Simulation summary

[DFT-r2SCAN] Sn-doped 3C-SiC (F-43m, 4.5×10²⁰ cm⁻³, 0.926% of C sites substituted), periodically repeated neutral dopants, lattice constants fixed at the undoped r2SCAN values, no SOC (remark: not checked against measurements): number of free carriers per dopant in the host's bands = 0.00
[ωB97M-V/SMD//B3LYP-D4] the first transition state in the aqueous cleavage of the Nb-N bond of NbO(OH)2-NHNbO(OH)2 (a cluster model of the oxidised surface of a nitride of Nb) by H3PO4, 3 further explicit waters, etchant at 1 mol/L, a path on which the metal first binds the new group; at this point: Nb-O forms: Nb-N Wiberg bond order (bond to the leaving group) = 0.59, intrinsic atomic orbital charge on the central Nb = 1.88 e, intrinsic atomic orbital charge on the leaving N = -0.96 e
[transition-state theory on HSE06-D3(BJ)//r2SCAN+rVV10 with a ωB97M-V cluster correction] Si(100)-(2×1) passivated with one H per dimer atom (two per dimer), etch step H2O2(g) → H2O (near the surface, with no covalent bond to it) + O (on its neighbour Ge and a further Si), with the surface's Ge-Si parted (the first reaction of H2O2 near the Si-Ge back bond of (*Ge)(*Si)(*SiH)SiH; Ge in place of one of the site's Si neighbours), A = 1.18 nm² per surface cell (remark: r2SCAN+rVV10 missed its lab check on barriers; another bond may react more easily): log10 of the rate of crossing the barrier in s⁻¹ (from the gas at 1 Torr, per free site, 25 °C) = -16.4, log10 of the rate of crossing the barrier in s⁻¹ (from the gas at 1 Torr, per free site, 250 °C) = -8.4, log10 of the rate of crossing the barrier in s⁻¹ (from the gas at 1 Torr, per free site, 600 °C) = -3.9, log10 of the rate constant of crossing the barrier in s⁻¹ (from the adsorbed state, 25 °C) = -10.3, log10 of the rate constant of crossing the barrier in s⁻¹ (from the adsorbed state, 250 °C) = -0.8, log10 of the rate constant of crossing the barrier in s⁻¹ (from the adsorbed state, 600 °C) = 4.2
[r2SCAN+rVV10//rev-vdW-DF2] Ru(tmm)(CO)3 adsorbed on Ru(10-11), tmm: trimethylenemethane (remark: the same calculation in rev-vdW-DF2 missed its lab check): adsorption energy (negative if bound) = -4.97 eV, formation energy (against Ru(s), CH4(g), H2O(g) and H2(g)) = 6.57 eV
[rev-vdW-DF2] BCl3 adsorbate on Mo(111): zero-point energy change on adsorption = -0.03 eV, net Bader charge on the adsorbate = -0.98 e, work function change on adsorption (one adsorbate per 1.2 nm²) = 0.15 eV, highest harmonic wavenumber of the adsorbate = 522 cm-1
[LAK on r2SCAN geometries] non-crystalline Ga2O3, Ga atom (bonded to 6 O; 2.88 Å from the defect) at interstitial H (charge -1; as a hydroxyl; nearest metals Ga at 2.4 Å, Ga at 2.7 Å, Ga at 2.8 Å, Ga at 2.9 Å and Ga at 3.1 Å) (remark: such values missed their lab check; a learned potential made the glass; metals trap two of the electrons, and in HSE06 such forms are almost never as stable as charge +1): quadrupole coupling C_Q of ⁷¹Ga = 6.0 MHz
[r2SCAN + transition-state theory] oxygen vacancy in amorphous In–Ga–O (In:Ga = 1:1), site average (remark: a learned potential made the glass; not checked against measurements): log10 of the lowest-barrier hop's rate per second (charge +2, the vacancy moves, at 100 °C) = 3.8, log10 of the lowest-barrier hop's rate per second (charge +2, the vacancy moves, at 250 °C) = 6.5, log10 of the lowest-barrier hop's rate per second (charge +2, the vacancy moves, at 400 °C) = 8.0
[HSE06 on r2SCAN geometries] amorphous In-Ga-Zn oxide (In:Ga:Zn = 10:1:1), O atom (bonded to 2 In and 1 Ga at 1.85 to 2.18 Å), defect-free, quenched sample 2 (remark: such values missed their lab check; a learned potential made the glass): quadrupole coupling C_Q of ¹⁷O = 2.77 MHz